Computed values

PBE0-D3(BJ)//ωB97X-D3(BJ) run on the gas-phase protolysis Cu(acac)2 + CH3OH → Cu(CH3O)(acac) + Hacac, Hacac: acetylacetone (enol), acac: acetylacetonate (remark: the same calculation in ωB97M-V missed its lab check on transition metals' reaction enthalpies) finished: ΔH_r(T = 298 K) = 97.5 kJ mol⁻¹
CCSD(T)//ωB97X-D3(BJ) run on the gas-phase oxidative addition RhCl(CO)2 + SiH4 → RhH(SiH3)Cl(CO)2 (remark: the same calculation in ωB97M-V missed its lab check on transition metals' reaction enthalpies) finished: ΔH_r(T = 298 K) = -84.6 kJ mol⁻¹